We ran LAK on r2SCAN geometries on an O atom (neighbours Zn at 1.90 Å (which has 2 O), Zn at 2.00 Å (4 O), Zn at 2.07 Å (4 O), In at 2.12 Å (5 O); 2.78 Å from the defect) at an O vacancy holding one H (charge 0; as H on metal; the missing O was bonded to 1 In and 3 Zn; nearest metals Zn at 2.0 Å, Zn at 2.3 Å, Zn at 2.3 Å, In at 2.4 Å and Zn at 2.7 Å) in amorphous In-Zn oxide (In:Zn = 1:2) (remark: a learned potential made the glass; it may ionize in a larger cell; this form is never the stable one in HSE06) and found that its Ns↑ − Ns↓ in the atom's PAW sphere is 0.008 electrons and its p component of the local spin magnetization in the PAW sphere is 0.077 electrons.

When a B atom (in BH2; bonded to 2 H, and to 4 W of the surface) of the adsorbed product of the step BH3 → BH2* + H* on pristine tungsten (110) substrate (θ = 0.88 nm⁻²) is calculated with PBEsol ΔSCF on r2SCAN+rVV10 geometries (remark: not checked against measurements; the product may have lower forms), the XPS chemical shift of B 1s vs. B bonded to 3 H in BH3(g) (adsorbate-free surface work function added) is -4.69 eV.

When niobium interstitial in amorphous Ta50Si20N30 (starting positions at the largest voids, after relaxation, mean over sites) is calculated with PBEsol on r2SCAN geometries (remark: the same calculation in r2SCAN missed its lab check; a learned potential made the glass; single hops understate the barrier to diffusion), the lowest hopping barrier (single jump) is 1.68 eV.

When an O atom (bonded to 1 In, 1 Ga and 2 Zn; 2.82 Å from the defect) at an O vacancy holding one H (charge +1; as H on metal; the missing O was bonded to 2 In and 2 Zn; nearest metals Zn at 1.7 Å, In at 2.2 Å, In at 2.5 Å, Zn at 2.7 Å and Ga at 3.2 Å) in amorphous In-Ga-Zn oxide (In:Ga:Zn = 1:1:2) is calculated with DFT-r2SCAN (remark: such values missed their lab check; a learned potential made the glass), the ¹⁷O C_Q is -1.85 MHz and the EFG tensor asymmetry is 0.83.

When Sc on Hf's site in HfO2 in Pca21 (net spin 1 μB at charge 0 and 0 μB at charge -1) is calculated with HISS (remark: the same atoms are lower as another defect), the generalised configuration coordinate offset ΔQ between the 0 and -1 charge states is 3.19 amu^½ Å and the ΔR_max between charge states 0 and -1 is 0.17 angstrom.

We ran LAK with a full core hole on r2SCAN geometries on an O atom (neighbours In at 2.04 Å (which has 6 O), In at 2.09 Å (6 O), In at 2.09 Å (5 O)) in amorphous In-Zn-O with In:Zn = 5:1 (non-defective cell, melt-quench realization 5, spectrum broadened by 1 eV, photon energies calibrated using the experimental ZnO peak) (remark: such values missed their lab check; a learned potential made the glass) and found that its photon energy at which the O K-edge absorption cross section first reaches 0.25 Mb is 531.13 eV, its absorption-weighted mean photon energy ⟨E⟩ at the O K edge from 528 to 548 eV is 538.53 eV, its position of the 1st of 4 absorption peaks at the O K edge is 532.7 eV, its O K-edge absorption peak energy (2nd of 4 peaks) is 537.6 eV, its energy position of peak 3 of 4 in the O K-edge absorption spectrum is 539.9 eV and its E_peak (O K-edge XAS, peak 4 of 4) is 542.7 eV.

We ran RPBE at r2SCAN's lattice on a complex of a Si-for-Ge substitution and the H interstitial in argutite (GeO2) (q = +1, point group Cs) and found that its hydrogen–oxygen bond distance in the defect center is 0.998 angstrom, its d(H···O) from the defect H to the closest acceptor it faces is 1.874 angstrom and its mean separation of the defect's silicon atom from 3 neighbouring oxygen atoms is 1.752 angstrom.

We ran r2SCAN+rVV10 on rev-vdW-DF2 geometries on an ordered monolayer of the thiol C11H22S (R-SH → RS* + H*, R = undec-10-enyl, H* on a surface anion) on bare rutile TiO2(110) (remark: this kind of calculation missed its lab check; sensitive to the slab's thickness; at one density or more, not every molecule is bonded to the surface; at one density or more, protons moved, so the layer isn't quite the equation's product) and found that its optimal packing density among 2.61, 3.49 and 5.23 (lowest energy per molecule) is 2.61 molecules/nm².